Simulation summary

ZnSe, phosphorus atom occupying a zinc lattice site / hybrid DFT (HSE06) / lowest stable defect charge state -1 e
gas-phase reaction Al(CH3)F2 → Al(CH3)F + F / RPBE//PBE0-D3(BJ) (remark: not checked against measurements) / enthalpy of reaction at 298 K 624.4 kJ mol⁻¹
the gas-phase reaction Rh(Me-amd)(cod) → Rh(Me-amd) + cod, Me-amd: N,N'-dimethylacetamidinato, cod: 1,5-cyclooctadiene / a collision-limit estimate on PBE0-D3(BJ) (remark: not checked against measurements; a ground state's spin is unsure) / maximum possible log10 k∞ at 200 °C, k∞ in s⁻¹ -19.9 / maximum possible log10 k∞ at 300 °C, k∞ in s⁻¹ -12.8 / maximum possible log10 k∞ at 400 °C, k∞ in s⁻¹ -7.8
gas-phase elimination of atomic bromine from SiClBrI⁺ yielding SiClI⁺ / ωB97M-V//ωB97X-D3(BJ) (remark: not checked against measurements) / fragmentation energy at 0 K 3.69 eV
5-layer stack of WSe2 in AbA CaC BcB CbC BaB stacking, sites labeled bottom to top, uppercase for anions and lowercase for cations / rev-vdW-DF2 (remark: not checked against measurements) / interlayer distance between the facing atomic planes of layers 1 and 2 from the bottom 3.185 Å / interlayer distance between the facing atomic planes of layers 2 and 3 from the bottom 3.186 Å / interlayer distance between the facing atomic planes of layers 3 and 4 from the bottom 3.178 Å / interlayer distance between the facing atomic planes of layers 4 and 5 from the bottom 3.186 Å
1,2,4-triazole adsorbed on bare TiN(100), molecularly adsorbed at 0.86 per nm² / rev-vdW-DF2 / shortest N_ads–Ti_surf bond distance 2.25 Å
amorphous InGaZnO4 generated with a cooling rate of 270 K/ps, O atom (bonded to 1 In, 1 Ga and 2 Zn; to 1 In, 1 Ga and 1 Zn without the defect; 2.50 Å from the defect) at interstitial H (charge -1; as H on metal; nearest metals Zn at 1.7 Å, In at 1.8 Å, Ga at 2.5 Å, Zn at 3.3 Å and Zn at 3.3 Å) / DFT (r2SCAN) (remark: such values missed their lab check; a learned potential made the glass; usually not the lowest form at this charge) / ¹⁷O quadrupolar coupling constant C_Q 4.26 MHz / EFG asymmetry parameter η 0.37
cubic Rh (Fm-3m, No. 225), interstitial argon, at 1 bar Ar, assuming no compound formation / r²SCAN+rVV10 on rescaled r²SCAN geometries (remark: not checked against measurements; the small cell strains the interstitial, raising its energy) / log₁₀ ceq (dissolved Ar atoms per host atom, T = 100 °C) -176.0 / log₁₀ ceq (dissolved Ar atoms per host atom, T = 400 °C) -100.7 / log₁₀ ceq (dissolved Ar atoms per host atom, T = 800 °C) -65.8
monoclinic Ga2O3, nitrogen atom occupying an oxygen lattice site, O site with 3 Ga ligands, mean bond length 1.91 Å, net spin moment 0 μB when the charge is +3 and 1 μB when it is +2, metastable geometry at charge +3 / HSE06 + one-dimensional multiphonon theory (remark: one charge is never the lowest (negative U); a lower electronic state was found; other routes probably dominate; such values missed their lab check badly, and real capture can be far faster) / electron capture cross section by direct multiphonon emission at room temperature for the defect in charge state +3 2.4e-22 cm² / electron capture cross section by direct multiphonon emission at 150 K for the defect in charge state +3 1.4e-23 cm² / electron capture cross section by direct multiphonon emission at 450 K for the defect in charge state +3 3.8e-21 cm² / electron capture coefficient Cn at room temperature by direct multiphonon capture, initial charge state +3 5.3e-15 cm³/s / Eσ for electron capture near 300 K, initial charge state q = +3 0.16 eV
one Na atom on free-standing monolayer 1H-MoS2 with one Mo vacancy, where it lands / r²SCAN+rVV10 (remark: this method missed its lab check) / atom-to-midplane distance of the sheet 3.40 Å
gaseous SiHF3⁺, doublet, cation of: trifluorosilane / ωB97X-D3(BJ) / zero-point energy 0.356 eV / lowest harmonic vibrational frequency 287 cm^-1 / highest ν_harm 1159 cm^-1
CO2 adsorbed on bare Ni(111), coverage 1.20 per nm², intact / r²SCAN+rVV10 / shortest C_ads–Ni_surf bond distance 1.86 Å / shortest O_ads–Ni_surf bond distance 2.10 Å / largest change in C-O bond length on adsorption 0.141 Å
low quartz (SiO2), antimony atom occupying a silicon lattice site, minimum-energy configuration at every charge state / hybrid DFT (HSE06) (remark: not checked against measurements) / formation enthalpy change ΔHf of the defect (q = -1, EF = E_VBM) at -1.5% hydrostatic volumetric strain 91 meV / formation enthalpy change ΔHf of the defect (q = -1, EF = E_VBM) at +1.5% hydrostatic volumetric strain -88 meV / strain-induced shift in formation energy under -2% in-plane biaxial strain on (001), q = -1, EF = E_VBM 157 meV / strain-induced shift in formation energy under +2% in-plane biaxial strain on (001), q = -1, EF = E_VBM -155 meV / E_form(ε = -1%) − E_form(ε = 0), uniaxial σ ∥ [100], q = -1, EF = EV, lowest-energy orientation 31 meV / E_form(ε = +1%) − E_form(ε = 0), uniaxial σ ∥ [100], q = -1, EF = EV, lowest-energy orientation -54 meV
tetragonal Sn2Ag2Ba (I4/mmm, No. 139), after r2SCAN structural relaxation / DFT (r2SCAN) / ballistic conductance per unit area across the (001) plane 0.518 ×10¹⁵ S/m² / ballistic conductance per unit area across the (100) plane 0.414 ×10¹⁵ S/m² / ballistic conductance per unit area across the (110) plane 0.408 ×10¹⁵ S/m² / ballistic conductance per unit area across the (101) plane 0.433 ×10¹⁵ S/m² / ballistic conductance per unit area across the (111) plane 0.419 ×10¹⁵ S/m²
pair of neutral Al and Ag atoms in vacuum, lowest-energy state found, classical scattering from the repulsive branch, Al incident on Ag at rest, as a function of laboratory energy / scalar-relativistic r²SCAN (remark: not checked against measurements) / nuclear stopping cross section at 125 eV 146 eV Å² / nuclear stopping cross section at 375 eV 270 eV Å² / nuclear stopping cross section at 1250 eV 448 eV Å² / nuclear stopping cross section at 3750 eV 643 eV Å²
a shorted capacitor of tetragonal (P42/nmc) Hf0.5Zr0.5O2 (100) between Ti-ended TiN(111) electrodes, 8 cation planes thick, ordered alloy, clamped to the polar phase's lattice, pseudocubic indices, fourfold axis in the plane along the polar phase's long axis, rock-salt TiN strained to fit the film, abrupt single-domain model / HSE06 band edges on the r²SCAN+rVV10 line-up (remark: this method missed its lab check) / electron barrier height averaged over both interfaces 1.05 eV / (Φp,top + Φp,bottom)/2 4.94 eV
Mn at a Σ = 13 (510)[001] symmetric tilt GB in face-centred cubic Cu, one solute per 0.98 nm² of boundary area / DFT (r2SCAN) (remark: not checked against measurements) / surface segregation energy from a substitutional site in bulk Cu, solute left at its as-cleaved site (negative if bound) -0.19 eV
cubic Al2IrLi (Fm-3m, No. 225) / TASK (remark: not checked against measurements) / ρλ at constant λ 8.48 ×10⁻¹⁶ Ω m²
gas-phase bond cleavage in VO(OH)⁻ yielding V(OH) + O⁻ / ωB97M-V//ωB97X-D3(BJ) (remark: not checked against measurements; unsure, as CCSD(T) disagrees) / fragmentation energy at 0 K 6.06 eV
CCHCHCHC adsorbed on Ru(0001) with an O precoverage of 9.8 nm⁻², periodic surface cell of 1.02 square nanometres / r²SCAN+rVV10//rev-vdW-DF2 (remark: the same calculation in rev-vdW-DF2 missed its lab check on clean surfaces) / formation energy relative to CH4(g) and H2(g) 6.10 eV / change in adsorbate binding energy from the clean surface (positive = weakened, negative = strengthened) 1.83 eV
an O vacancy holding one H in amorphous In-Zn oxide (In:Zn = 5:1) / HSE06 (relaxed in HSE06) (remark: a learned potential made the glass; not checked against measurements; only 10 of 21 sites gave a value; in r2SCAN it would probably ionise first at most sites) / standard deviation of the minimum single-jump activation energy across sites (H hopping among metals, charge +1) 0.60 eV
initially clean Ge(100)-p(2×2) with buckled dimers after adsorption of 12.5 H atoms per nm², in-plane supercell area: 1.28 nm2 / r²SCAN+rVV10 (remark: a rebuilt layer, which a real surface needn't reach; this method missed its lab check on level shifts) / ΔV_vac relative to the unmodified surface, referenced to the bulk-like potential in the slab interior -0.22 eV
gaseous Ti(N(CH3)2)3(SiH3) / ωB97X-D3(BJ) / electric dipole moment 3.65 D
bare molybdenum(110), MoCl5 adsorbed on a full inhibitor layer of ethanol (bound by EtOH → C2H5O* + ½ H2; 5.9 per nm²), less one molecule per cell,, at a gas pressure of 10 Pa, in a 1.54 nm² simulation cell / transition-state theory on r²SCAN+rVV10 (remark: not checked against measurements; the inhibitors move aside, over an unknown barrier; the reference layer relaxed to a lower form; with estimated vibrations) / lg θeq for molecular adsorption at 400 °C, with no reactions considered 0.0
a-Ta2O5 slab with 4.7 surface OH per nm², inhibitor layer of pyridine (bound by pyridine → pyridine*), 1.27 nm² periodic slab model / HSE06-D3(BJ)//r²SCAN+rVV10 (remark: r2SCAN+rVV10 missed its lab check on layers' densities and losses; one patch of a glass that a learned potential made; the slab has a lower form) / differential reaction energy per molecule between coverages of 0 and 0.8 nm⁻² -1.55 eV
the gas-phase dissociative electron attachment e⁻ + Co(CO)3(NO) → Co(CO)2(NO)⁻ + CO / B2GP-PLYP-D3(BJ)//ωB97X-D3(BJ) (remark: not checked against measurements) / thermochemical onset at 0 K -0.03 eV
w-CoO(0001) with a bridging OH density of 5.7 × 10¹⁴ cm⁻² (Co native oxide model), reaction [C4H9S]* + Ru(EtCp)2 → EtCp* + [C4H9S]Ru(EtCp) (Ru(EtCp)2 = bis(ethylcyclopentadienyl)ruthenium) at a full inhibitor layer of butanethiol (bound by BuSH + OH* → C4H9S* + H2O; 5.7 per nm²), less one molecule per cell,, at a gas pressure of 10 Pa, in a 1.40 nm² simulation cell / transition-state theory on HSE06-D3(BJ)//r²SCAN+rVV10 (remark: not checked against measurements; from a constrained structure, not a true saddle; with estimated vibrations) / base-10 logarithm of the unimolecular rate constant from the adsorbed state in s⁻¹ at 250 °C -53.7
Lu-substituted polar orthorhombic Hf0.5Zr0.5O2 with Lu on 12.5% of cation sites and 3.12% of the O sites vacant to compensate it, unstressed, one Hf14Zr14Lu4O62 special quasi-random structure, single-domain, long axis labelled 1, positive 3 along the polarization relative to the fluorite parent phase / DFT (LDA) (remark: not checked against measurements) / piezoelectric tensor component e31 0.66 C/m² / piezoelectric tensor component e32 -1.01 C/m² / piezoelectric tensor component e15 0.31 C/m² / piezoelectric tensor component e24 0.94 C/m²
amorphous indium-gallium oxide (1:1 In:Ga), Ga atom (neighbours O at 1.83, 1.83, 1.84, 1.96 and 2.25 Å; nearest metal In at 2.95 Å; 3.95 Å from the defect) at interstitial H (charge 0; as H on metal; nearest metals In at 1.9 Å, Ga at 2.3 Å, In at 2.5 Å, Ga at 2.9 Å and In at 3.1 Å) / LAK on r²SCAN geometries (remark: a learned potential made the glass; the structure isn't a minimum in HSE06; this form is never the stable one in HSE06) / spin-up minus spin-down s-electron count in the atomic PAW sphere -0.002 electrons / p-orbital spin population in the atom's PAW sphere 0.001 electrons / d-orbital spin population in the atom's PAW sphere 0.003 electrons
amorphous indium-zinc oxide (2:1 In:Zn), O atom (bonded to 3 In and 1 Zn at 1.98 to 2.12 Å), non-defective cell, melt-quench realization 1 / DFT (r2SCAN) (remark: such values missed their lab check; a learned potential made the glass) / ¹⁷O quadrupolar coupling constant C_Q -1.54 MHz / EFG asymmetry parameter η 0.07
gas-phase ion-pair formation e⁻ + Ni(CO)3(NMe3) → Ni(CO)3⁻ + NMe3⁺ + e⁻ / ωB97M-V//ωB97X-D3(BJ) (remark: not checked against measurements) / thermochemical onset at 0 K 7.52 eV
pair of neutral Sc and Kr atoms in vacuum, energies in the center-of-mass system, classical scattering by the repulsive branch of the lowest state identified / scalar-relativistic ωB97M-V (remark: not checked against measurements) / σm at 100 eV 4.36 Å² / σm at 300 eV 2.53 Å² / σm at 1000 eV 1.23 Å² / σm at 3000 eV 0.597 Å²